Compound	Space group	Case	Method	Remark	Overall reaction energy, normalised to the number of atoms removed [eV]
bulk crystalline HfF₄	C2/c	etch reaction HfF4(s) + 2 H2(g) → HfH2F2(g) + 2 HF(g)	ωB97M-V//r2SCAN+rVV10	only r2SCAN+rVV10 has a lab check's verdict	6.97
β-phase ZrF₄(1̄11)	-	reaction Zr* + 4 F* + SiI4(g) → Zr vacancy + ZrF3I(g) + SiFI3(g) at a top Zr atom (originally bonded to 6 F), 1.80 nm² cell	HSE06-D3(BJ)//r2SCAN+rVV10	r2SCAN+rVV10 missed its lab check on which materials etch	2.28
NiCl₂ surface with (101̄4) orientation	-	reaction Ni* + 2 Cl* + CO(g) → Ni vacancy + NiCl2(CO)(g) at a top Ni atom (originally bonded to 5 Cl), 1.44 nm² cell	RPBE//r2SCAN+rVV10	not checked against measurements; another spin state is close in energy	0.74
bare α-Al2O3(0001)	-	reaction Al* + 3 Hacac(g) → Al vacancy holding 3 H + Al(acac)3(g) at a top Al atom (originally bonded to 3 O), 1.37 nm² cell	rev-vdW-DF2//r2SCAN+rVV10	r2SCAN+rVV10 missed its lab check on which materials etch	-2.81
CoCl2(10-14)	-	reaction Co* + 2 Cl* + TMEDA(g) → Co vacancy + CoCl2(TMEDA)(g) (TMEDA = tetramethylethylenediamine) at a top Co atom (originally bonded to 5 Cl), 1.49 nm² cell	HSE06-D3(BJ)//r2SCAN+rVV10	not checked against measurements	0.73
wurtzite-type ZnO(101̄0), clean surface	-	reaction Zn* + 2 Hacac(g) → Zn vacancy holding 2 H + Zn(acac)2(g) at a top Zn atom (originally bonded to 3 O), 1.34 nm² cell	HSE06-D3(BJ)//r2SCAN+rVV10	r2SCAN+rVV10 missed its lab check on which materials etch	-0.82
(112̄0) face of alpha-AlF₃	-	reaction Al* + 3 F* + 3 HCl(g) → Al vacancy + AlCl3(g) + 3 HF(g) at a top Al atom (originally bonded to 5 F), 1.39 nm² cell	HSE06-D3(BJ)//r2SCAN+rVV10	r2SCAN+rVV10 missed its lab check on which materials etch	4.38
ZnF₂(110) surface with one added formula unit of ZnF₂	-	reaction Zn* + 2 F* + CH4(g) → ZnF(CH3)(g) + HF(g) at the added Zn atom (originally bonded to 5 F), 1.65 nm² cell	ωB97M-V//r2SCAN+rVV10	r2SCAN+rVV10 missed its lab check on which materials etch	2.99
bulk crystalline InF₃	R-3c	etch reaction InF3(s) + HCOOH(g) → InF2(HCOO)(g) + HF(g)	RPBE//r2SCAN+rVV10	only r2SCAN+rVV10 has a lab check's verdict	1.52
bulk crystalline CuO	P21/c	etch reaction CuO(s) + 2 Hhfac(g) → Cu(hfac)2(g) + H2O(g)	HSE06-D3(BJ)//r2SCAN+rVV10	only r2SCAN+rVV10 has a lab check's verdict; r2SCAN+rVV10 distorts this crystal's cell	-0.03
HfF₄ (amorphous)	-	reaction Hf* + 4 F* + 2 CH4(g) → Hf vacancy + HfF2(CH3)2(g) + 2 HF(g) at a top Hf atom (originally bonded to 6 F), 1.39 nm² cell	RPBE//r2SCAN+rVV10	r2SCAN+rVV10 missed its lab check on which materials etch; one site of one small amorphous model	5.26
LaCl₃ surface with (101̄0) orientation	-	reaction La* + 3 Cl* + HI(g) → La vacancy + LaCl2I(g) + HCl(g) at a top La atom (originally bonded to 8 Cl), 1.96 nm² cell	ωB97M-V//r2SCAN+rVV10	r2SCAN+rVV10 missed its lab check on which materials etch	5.47
bulk crystalline MnCl₂	R-3m	etch reaction MnCl2(s) + CH4(g) → MnCl(CH3)(g) + HCl(g)	ωB97M-V//r2SCAN+rVV10	only r2SCAN+rVV10 has a lab check's verdict	4.52
AgCl surface with (100) orientation	-	reaction Ag* + Cl* + 2 PMe3(g) → Ag vacancy + AgCl(PMe3)2(g) at a top Ag atom (originally bonded to 4 Cl), 1.81 nm² cell	rev-vdW-DF2//r2SCAN+rVV10	not checked against measurements; the whole slab distorted, so it may not be the real surface	-0.15
bulk crystalline CuI	F-43m	etch reaction CuI(s) + TMEDA(g) → CuI(TMEDA)(g) (TMEDA = tetramethylethylenediamine)	r2SCAN+rVV10	-	0.38
chlorinated m-HfO₂(1̄11) with 9.2 Cl/nm²	-	reaction Hf* + 4 Cl* + 2 pyridine(g) → Hf vacancy + HfCl4(py)2(g) (py = pyridine) at a top Hf atom (originally bonded to 4 O and 3 Cl), 1.31 nm² cell	rev-vdW-DF2//r2SCAN+rVV10	not checked against measurements; includes the strain of a crowded layer; may include a rearrangement of the surface	-1.11